Computed values

| Crystal | Case | Functional | Remark | C_Q(¹⁷O) [MHz] |
|---|---|---|---|---|
| amorphous phase of InGaZnO₄ (270 K/ps quench) | O atom (bonded to 2 In, 1 Ga and 1 Zn; 3.82 Å from the defect) at an O vacancy (charge 0; the missing O was bonded to 3 In and 1 Ga; nearest metals In at 1.5 Å, In at 2.1 Å, In at 2.4 Å, Ga at 2.8 Å and In at 3.7 Å) | HSE06 on r²SCAN geometries | such values missed their lab check; a learned potential made the glass | 3.62 |